[DFT-LDA] NbZrN2 (space group I41/amd, #141), +3% biaxial strain in the (001) plane, other dimensions held: N(EF) = 0.479 states/eV per atom, mean in-plane stress (negative in compression) = 19.89 GPa
[GGA-PBEsol] NbTiGeSi3 (space group C2, #5), -1% uniaxial strain along [100]: N(EF) = 0.263 states/eV per atom, strain energy = 1.563 meV atom⁻¹, tension-positive uniaxial stress = -3.364 GPa
[GGA-PBEsol] ZrTaSi2 (space group R-3m, #166), -2% biaxial strain in the (0001) plane: N(EF) = 0.626 states/eV per atom, strain energy = 5.291 meV atom⁻¹, mean in-plane stress (negative in compression) = -2.602 GPa
[GGA-PBE] rock-salt TiN (space group Fm-3m), at 9 GPa: N(EF) = 0.413 states/eV per atom, average vF = 7.248 10⁵ m/s
[WC] PtNiGeSi (space group P21), +1% biaxial strain in the (100) plane: N(EF) = 0.414 states/eV per atom
[GGA-PBEsol] VGeSi (space group I4mm, #107): N(EF) = 0.428 states/eV per atom, average vF = 4.919 10⁵ m/s
[r2SCAN meta-GGA] Cu5CoSn2 (space group Pmm2): N(EF) = 0.516 states/eV per atom
[r2SCAN+rVV10] hexagonal close-packed Ni (remark: doubtful): N(EF) = 1.627 states/eV per atom
[revPBE+D3(BJ)] hexagonal Ag2O: N(EF) = 0.687 states/eV per atom, average vF = 3.606 10⁵ m/s, polycrystalline shear modulus in the Voigt-Reuss-Hill approximation = 29.25 GPa, aggregate Young's modulus Y (VRH) = 80.90 GPa, elastic stiffness constant C11 = 141.2 GPa, elastic stiffness constant C12 = 74.85 GPa
[PBE+D3(BJ)] Ag2Sb2S3Te3 (space group Cm), on the lattice of Ag2P2S3Te3: N(EF) = 0.433 states/eV per atom
[GGA-PBEsol] BiIn (space group Pmmn, #59), -2% biaxial strain in the (001) plane: N(EF) = 0.440 states/eV per atom, mean in-plane stress (negative in compression) = -1.691 GPa
[optB86b-vdW] Pd (space group Fm-3m): N(EF) = 2.459 states/eV per atom, average vF = 2.633 10⁵ m/s, polycrystalline shear modulus in the Voigt-Reuss-Hill approximation = 47.37 GPa, aggregate Young's modulus Y (VRH) = 131.2 GPa, elastic stiffness constant C11 = 224.8 GPa, elastic stiffness constant C12 = 171.0 GPa [experiment: shear modulus 50 GPa (fcc, 298 K, annealed), Young's modulus 121 GPa (isotropic mean value), C11 227.1 GPa (single crystal, 300 K), C12 177.1 GPa (single crystal, 293 K, ultrasonic)]
[GGA-PBE] HfTaSi2 (space group R-3m, #166): N(EF) = 0.598 states/eV per atom, average vF = 5.292 10⁵ m/s
[GGA-PBE] VC (space group P63/mmc), started as wurtzite: N(EF) = 0.725 states/eV per atom, average vF = 3.476 10⁵ m/s, energy relative to the rock-salt phase = 101.6 meV atom⁻¹
[GGA-PBE] TlInNP (space group R3m): N(EF) = 0.193 states/eV per atom
[GGA-PBE] VTiO4 (space group Cmmm, #65): N(EF) = 0.476 states/eV per atom, degree of spin polarisation around EF = 100 %, highest spin magnetic moment among all atomic sites = 0.953 Bohr magnetons